{"compound": "alpha-Pt2Si", "method": "HSE06", "density of states within about 0.4 eV of the Fermi energy [states/eV per atom]": 0.210}